Simulation summary

Formula  Symmetry  Case  Functional  Remark  Result
HfN5Ti5  C2/m  point defect W_Hf, site fraction 1/4  vdW-DF-C09  doubtful: it includes the strain energy of another functional's geometry  substitution energy 3.25 eV
CaNiSrZn  R3m  (11-20) surface plane, film thickness 4.2 Å  r2SCAN meta-GGA  -  density of states within about 0.2 eV of the Fermi level 0.423 states/eV per atom
NiSbTe  P213  (001) surface plane, film thickness 12.5 Å  HSE06 hybrid DFT  -  work function 4.72 eV
Pd3Ni5Ge4  Pm  Cu substituting for Pd (site 1 of 3), 1 in 6  r2SCAN+SOC  doubtful: it includes the strain energy of another functional's geometry  substitution energy 0.79 eV
NiPbSn2Sr  Imm2  -  OFR2  doubtful: it includes the strain energy of another functional's geometry  energy of mixing from SrNiPb3 and SrNiSn3 in the I4mm structure 8.022 meV/atom
AlB4Mg  P6/mmm  (11-20) surface plane, film thickness 7.6 Å  TASK  -  density of states within about 0.2 eV of the Fermi level 0.178 states/eV per atom
CdHg11S12  Pm  -  Stillinger-Weber (force field)  -  bulk modulus 68 GPa
KS2Ti  R3m  (11-20) surface plane, film thickness 3.5 Å  DFT (PBEsol)  doubtful: the cell's symmetry or starting geometry may have kept it from a lower structure  density of states within about 0.2 eV of the Fermi level 1.216 states/eV per atom
GaIn3Se4  R3m  point defect Br_Se (site 3 of 4), site fraction 1/16  rVV10  -  substitution energy 0.30 eV
CdSn4Te5  I4  -  DFT (PBEsol)  -  density of states within about 0.2 eV of the Fermi level 0.129 states/eV per atom
CeSn3S8  Pm-3m  -  r2SCAN meta-GGA  -  density of states within about 0.4 eV of the Fermi level 0.784 states/eV per atom
MgAgAs-type GePtTi  -  substitutional vanadium impurity at the germanium site, 12.5% V substitution  DFT (PBEsol)  -  net spin moment of the cell 1 μB; largest spin moment on one atom 0.974 μB
InPd2Ti2  P4/mbm  (100) surface plane, film thickness 7.4 Å  SOGGA  doubtful: it includes the strain energy of another functional's geometry  surface energy 2.02 J/m²
CrTa2  I4/mmm  point defect Ti_Cr, site fraction 1/9  DFT (PBEsol)  -  substitution energy 0.44 eV
MgS2Te2Zn3  Pm  -  DFT (PBEsol)  -  calculated widest gap near the Fermi level 0.649 eV; calculated gap between filled and empty levels 0.649 eV
AgAt  F-43m  (110) surface plane, film thickness 7.0 Å  r2SCAN meta-GGA  -  surface energy 0.09 J/m²
Al5Fe4Ni  P4/mmm  (110) surface plane, film thickness 4.0 Å  HSE06 hybrid DFT  doubtful  density of states within about 0.2 eV of the Fermi level 0.301 states/eV per atom; spin polarisation near the Fermi level -15.62 %
NiAs-type ScTe  -  point defect Sb_Sc, site fraction 1/18  r2SCAN meta-GGA  -  density of states within about 0.4 eV of the Fermi level 0.723 states/eV per atom
CdMgO8Zn6  P3m1  point defect v_O^0 (site 3 of 4), pure-element reservoirs, 32-atom supercell  WC  doubtful: it includes the strain energy of another functional's geometry  formation energy 4.73 eV
Zr4NbC5  I4/mmm  -  HSE06 hybrid DFT  -  density of states within about 0.4 eV of the Fermi level 0.166 states/eV per atom
RbCrVCl6  -  (11-20) film, about 9 Å thick, with Br for the outermost Cl  DFT (PBEsol)  -  electron affinity 4.91 eV
AlSn4  Ccce  (001) surface plane, film thickness 13.2 Å  EV93  -  calculated band gap 0.00 eV
Au2CuGaSc4  R-3m  (11-20) surface plane, film thickness 11.7 Å  r2SCAN+SOC  doubtful: it includes the strain energy of another functional's geometry  surface energy 1.26 J/m²
Sr3MgAg8  Cm  neutral Ag vacancy (site 2 of 4), 36-atom cell, from the pure elements  r2SCAN meta-GGA  -  formation energy 0.85 eV